Calculated properties

Q: What does RPBE give for Cl substituting for Co at the Σ3 (112)[1-10] symmetric tilt grain boundary of fluorite CoSi2 (0.96 solute atoms per nm²) (remark: not checked against measurements)?
A: The segregation energy from the same sort of site in bulk CoSi2 (negative if bound) (most stable site) is -0.41 eV.